We ran HSE06 on Cu1 O10 P2 Ti2 [#14] and found that its electronic contribution to the dielectric constant is 3.59, its refractive index (RI) is 1.90, its birefringence magnitude is 0.148, its reflectance in the transparent region below the gap is 0.096 and its electronic polarizability volume is 19.5 Å³ per formula unit.
When As1 O4 Tb1 [#141] is calculated with r²SCAN, the electronic contribution to the dielectric constant is 3.36, the ionic dielectric constant is 5.79, the refractive index (RI) is 1.83, the birefringence magnitude is 0.114, the reflectance in the transparent region below the gap is 0.086 and the electronic polarizability volume is 8.34 Å³ per formula unit.
We ran r²SCAN on alpha-KHF2 [#140] and found that its electronic contribution to the dielectric constant is 1.88, its ionic dielectric constant is 4.25, its refractive index (RI) is 1.37, its birefringence magnitude is 0.022, its reflectance in the transparent region below the gap is 0.024 and its electronic polarizability volume is 2.86 Å³ per formula unit. In the lab, it shows a refractive index of 1.327 (at 589 nm, least principal value).
When hexagonal Tb(OH)3 is calculated with r²SCAN, the electronic contribution to the dielectric constant is 3.16, the refractive index (RI) is 1.78, the birefringence magnitude is 0.056, the reflectance in the transparent region below the gap is 0.078, the electronic polarizability volume is 6.06 Å³ per formula unit and the ωLO,max is 3804 cm⁻¹.